Computed values

1. amorphous oxide of In and Ga in the atomic ratio 1:5, O vacancy (charge +1): r2SCAN (remark: not checked against measurements; a learned potential made the glass; such forms are almost never the stable ones; some sites may ionize in a larger cell; some sites aren't minima in HSE06) standard deviation of the full EPR spectrum due to In, Ga and H hyperfine coupling, averaged over 27 sites 147.1 mT, smallest overall electron spin resonance rms line width due to In, Ga and H hyperfine structure among 27 sites 51.5 mT, second-moment width √M_2 of the whole EPR spectrum from In, Ga and H hyperfine couplings (highest of 27 sites) 690.6 mT, 1σ scatter over 27 sites in the square root of the second central moment of the full ESR spectrum from In, Ga and H hyperfine splittings 138.9 mT
2. amorphous mixed oxide of indium, gallium and zinc in the atomic proportions 4:2:3, O vacancy holding one H (charge 0; as H on metal; the missing O was bonded to 3 In; nearest metals In at 2.1 Å, In at 2.2 Å, In at 2.3 Å, Ga at 3.0 Å and Zn at 3.4 Å): HSE06 on r2SCAN geometries (remark: not checked against measurements; a learned potential made the glass; it may ionize in a larger cell; this form is never the stable one in HSE06) root-mean-square width of the entire electron spin resonance spectrum arising from indium, gallium and hydrogen hyperfine interactions 645.3 mT, standard deviation of the full EPR spectrum due to In, Ga and H hyperfine splittings excluding the largest-contributing nucleus 21.8 mT, spin participation ratio (as a fraction of a cell of about 170 atoms) 0.029
3. amorphous oxide of In and Zn in the atomic ratio 1:5, O vacancy with one H 2.0 Å away (charge 0; as H on metal; the missing O was bonded to 4 Zn; the metals nearest to the vacant site are Zn at 1.9 Å, Zn at 1.9 Å, Zn at 2.3 Å, Zn at 2.4 Å and Zn at 3.4 Å): r2SCAN (remark: not checked against measurements; a learned potential made the glass; it may ionize in a larger cell; this form is never the stable one in HSE06) root-mean-square width of the entire electron spin resonance spectrum arising from indium, gallium and hydrogen hyperfine interactions 9.1 mT, standard deviation of the full EPR spectrum due to In, Ga and H hyperfine splittings excluding the largest-contributing nucleus 6.1 mT, spin participation ratio (as a fraction of a cell of about 150 atoms) 0.081
4. amorphous oxide of In and Ga in the atomic ratio 1:2, O vacancy holding one H (charge 0; as H on metal; the missing O was bonded to 4 Ga; nearest metals Ga at 1.7 Å, Ga at 2.0 Å, Ga at 2.1 Å, Ga at 2.1 Å and Ga at 3.3 Å): LAK on r2SCAN geometries (remark: not checked against measurements; a learned potential made the glass; this form is never the stable one in HSE06) root-mean-square width of the entire electron spin resonance spectrum arising from indium, gallium and hydrogen hyperfine interactions 72.2 mT, standard deviation of the full EPR spectrum due to In, Ga and H hyperfine splittings excluding the largest-contributing nucleus 34.8 mT, spin participation ratio (as a fraction of a cell of about 180 atoms) 0.041
5. amorphous oxide of Ga and Zn in the atomic ratio 1:2, O vacancy holding one H (charge 0; as H on metal; the missing O was bonded to 2 Ga and 1 Zn; nearest metals Zn at 1.6 Å, Ga at 1.9 Å, Ga at 2.1 Å, Zn at 3.1 Å and Zn at 3.5 Å): HSE06 on r2SCAN geometries (remark: not checked against measurements; a learned potential made the glass; this form is never the stable one in HSE06) root-mean-square width of the entire electron spin resonance spectrum arising from indium, gallium and hydrogen hyperfine interactions 84.7 mT, standard deviation of the full EPR spectrum due to In, Ga and H hyperfine splittings excluding the largest-contributing nucleus 5.2 mT, spin participation ratio (as a fraction of a cell of about 160 atoms) 0.037
6. amorphous mixed oxide of indium, gallium and zinc in the atomic proportions 10:1:1, O vacancy holding one H (charge 0; as H on metal; the missing O was bonded to 2 In and 1 Ga; nearest metals In at 2.1 Å, Ga at 2.2 Å, In at 2.4 Å, Zn at 3.8 Å and In at 3.9 Å): LAK on r2SCAN geometries (remark: not checked against measurements; a learned potential made the glass; it may ionize in a larger cell; this form is never the stable one in HSE06) root-mean-square width of the entire electron spin resonance spectrum arising from indium, gallium and hydrogen hyperfine interactions 544.3 mT, standard deviation of the full EPR spectrum due to In, Ga and H hyperfine splittings excluding the largest-contributing nucleus 17.9 mT, spin participation ratio (as a fraction of a cell of about 180 atoms) 0.033
7. amorphous oxide of In and Ga in the atomic ratio 1:1, O vacancy holding one H (charge 0; as H on metal; the missing O was bonded to 3 In and 1 Ga; nearest metals Ga at 2.1 Å, In at 2.5 Å, In at 2.7 Å, In at 3.2 Å and In at 3.2 Å): HSE06 on r2SCAN geometries (remark: not checked against measurements; a learned potential made the glass; this form is never the stable one in HSE06) root-mean-square width of the entire electron spin resonance spectrum arising from indium, gallium and hydrogen hyperfine interactions 733.9 mT, standard deviation of the full EPR spectrum due to In, Ga and H hyperfine splittings excluding the largest-contributing nucleus 12.2 mT, spin participation ratio (as a fraction of a cell of about 180 atoms) 0.019